Simulation summary

formula, space group, system, method, remark, result
GaN(10-10) with 1 ML NH₂ atop surface Ga and 1 ML H atop surface N (one per site), -, "band of the bend of NH bonded to Ga and Si (the lower in wavenumber of 2 such; one mode per cell) at the reacting site after the step N-H* + SiMe3(NMe2) → N-SiMe3* + HNMe2, 1.0 nm² surface cell", r²SCAN+rVV10, not checked against measurements; the product may have lower forms, infrared band strength per cell for out-of-plane polarisation 2.9 km/mol
amorphous phase of In-Ga-Zn-O with 1:1:2 cation stoichiometry, -, "O atom (bonded to 1 In, 1 Ga and 2 Zn; 2.70 Å from the defect) at an O vacancy (charge +2; the missing O was bonded to 2 In, 1 Ga and 1 Zn; nearest metals In at 2.3 Å, Zn at 2.5 Å, Ga at 2.8 Å, In at 2.8 Å and Ga at 3.0 Å)", HSE06 on r²SCAN geometries, such values missed their lab check; a learned potential made the glass, oxygen-17 quadrupolar coupling C_Q -1.59 MHz
ruthenium metal, Fm-3m, "under uniaxial strain perpendicular to (111), in-plane lattice parameters fixed", r2SCAN meta-GGA, "run without spin, though a magnetic state lies lower at the highest stress", elastic strain energy per atom under a tensile strain of 1.2% 3.8 meV/atom; elastic strain energy per atom under a tensile strain of 3% 23.3 meV/atom
CH₃F* dissociation to CH₃* + F* at the (100) surface of rhodium, -, -, rev-vdW-DF2, "this method missed its lab check; a lower path, on which other bonds change too, may exist", "ETS − EIS, with the adsorbed reactant as initial state 1.35 eV; ETS relative to the gas-phase reactant 1.11 eV"
"hydroxylated monoclinic ZrO2(-111), with 4.5 bridging OH per nm²", -, "N atom (in C7H11NZr; bonded to 2 C and Zr, and to Zr of the surface) of the adsorbed product of the step O-H* + O-Zr(C5H5)(NMe2)2* → (O)2Zr(C5H5)(NMe2)* + HNMe2 (earlier: ZrCp(NMe2)3 binds at O-H and loses NMe2 as HNMe2), coverage 0.75 per nm²", PBEsol ΔSCF on r²SCAN+rVV10 geometries, not checked against measurements; the product may have lower forms, "N 1s CLS relative to gas-phase ZrCp(NMe2)3 reference (N bonded to 2 C and Zr, mean over 3 atoms) -0.24 eV"
monoclinic HfO2, P21/c, "Sn on Hf's site next to Sn on Hf's site, charge -1, spin 1/2, about C1 symmetry, nucleus: O with 2 Hf at 2.01 to 2.10 Å and 1 Sn at 2.06 Å, 2.06 Å from the atom with the most spin", HSE06 hybrid DFT, this charge is never the stable one, isotropic ¹⁷O hyperfine constant A_iso -59.6 MHz; ¹⁷O anisotropic hfi parameter (A∥ − a)/2 -9.34 MHz; quadrupolar coupling constant χ of oxygen-17 -2.10 MHz; ηQ 0.53; net unpaired spin inside the atomic Voronoi polyhedron 0.059 electrons; Ns↑ − Ns↓ in the atom's PAW sphere 0.007 electrons
titanium silicocarbide, P6₃/mmc, substitutional Mo on the Si site (Mo(Si)), optB86b-vdW on r²SCAN geometries, not checked against measurements, solution energy of Mo relative to bulk Mo and bulk Si 1.83 eV
aluminum, Fm-3m, "substitutional V (Al site) at the 1/2⟨110⟩ dislocation of 60° character, Burgers vector b = 1/2⟨110⟩, ξ = ⟨110⟩, glide on (111), linear defect density of 1 per 8.5 Å", DFT (PBEsol), -, "nearest-neighbor distance of V at the dislocation core 2.64 Å; Löwdin Q(V), core site 0.45 e; distance from the dislocation core center to the most stable site 1.0 Å; percentage excess in Voronoi volume at its preferred site in the pristine core -1.8 %"